First-principles data

At the r²SCAN level, Pd3In7 (space group Im-3m) shows a ρ of 8.69 g/cm^3, a formation energy ΔEcp relative to the most competing phases of -24 meV per atom, an energy of cohesion of 3.37 eV atom⁻¹ and a DOS(EF) of 0.17 per eV per atom.
At the r²SCAN level, Lu4GeSe3 (space group I4/mmm) shows a ρ of 9.29 g/cm^3, a formation energy ΔEcp relative to the most competing phases of -6 meV per atom, an energy of cohesion of 5.29 eV atom⁻¹ and a DOS(EF) of 0.30 per eV per atom.
According to r²SCAN, Sr2PoO (space group R-3m) has a ρ of 6.14 g/cm^3, a formation energy ΔEcp relative to the most competing phases of 345 meV per atom and an energy of cohesion of 4.18 eV atom⁻¹.
According to r²SCAN, Ti9O2N4 (space group P-3c1) has a ρ of 5.17 g/cm^3, a formation energy ΔEcp relative to the most competing phases of 42 meV per atom, an energy of cohesion of 6.30 eV atom⁻¹ and a DOS(EF) of 0.42 per eV per atom.
At the r²SCAN level, PrRbB12 (space group Fm-3m) shows a ρ of 3.99 g/cm^3, a formation energy ΔEcp relative to the most competing phases of -78 meV per atom and a DOS(EF) of 0.05 per eV per atom.
According to r²SCAN, AuMgLi (space group P3m1) has a ρ of 7.53 g/cm^3, a formation energy ΔEcp relative to the most competing phases of -2 meV per atom, an energy of cohesion of 2.74 eV atom⁻¹ and a DOS(EF) of 0.31 per eV per atom.
According to r²SCAN, scheelite ZrGeO4 has a ρ of 6.02 g/cm^3, a formation energy ΔEcp relative to the most competing phases of -15 meV per atom and an energy of cohesion of 6.29 eV atom⁻¹.
At the r²SCAN level, PtGe15Te8Se8 (space group P1) shows a ρ of 5.92 g/cm^3, a formation energy ΔEcp relative to the most competing phases of 121 meV per atom and an energy of cohesion of 3.27 eV atom⁻¹.
According to r2SCAN+rVV10, Cd6Ag6Ca (space group Immm) has a ρ of 8.70 g/cm^3, a formation energy ΔEcp relative to the most competing phases of 8 meV per atom, an energy of cohesion of 2.38 eV atom⁻¹ and a DOS(EF) of 0.37 per eV per atom.
At the r2SCAN+rVV10 level, rorisite (CaClF) shows a ρ of 3.11 g/cm^3, a formation energy ΔEcp relative to the most competing phases of -44 meV per atom and an energy of cohesion of 5.07 eV atom⁻¹.
According to r²SCAN, Ta3CP (space group Cmcm) (ISPIN = 1) has a ρ of 14.02 g/cm^3, an energy of cohesion of 7.69 eV atom⁻¹ and a DOS(EF) of 0.475 per eV per atom.
As measured, TiC (Fm-3m) has a cohesive energy of 328 kcal/mol. As measured, TiC (cubic, Fm-3m) has a density of 4.9 g/cm³. At the r²SCAN level, rock-salt TiC (ISPIN = 1) shows a ρ of 4.91 g/cm^3, an energy of cohesion of 7.12 eV atom⁻¹ and a DOS(EF) of 0.123 per eV per atom.